SrPbRu2O6 (space group Amm2), +2.4% biaxial strain in the (001) plane by DFT-PBEsol -> longest Ru bond length in the first coordination shell 2.060 angstrom, relative change in the (001) interplanar spacing -2.433 %
orthorhombic ordered Cd0.25Hg0.5Zn0.25Te (space group #25) by SevenNet-0 (machine-learned potential) (remark: without LO-TO splitting) -> highest Γ-point phonon frequency 154 cm-1
half-Heusler CuMgSb, biaxial ε∥ = -1.5%, (001) plane by PET-MAD-S 1.6 (machine-learned potential) -> lowest zone-centre optic mode frequency (negative when imaginary) 164.7 cm-1
tetragonal AsBi4 (space group #139) by WC -> DOS within ~0.2 eV of EF 0.663 states/eV per atom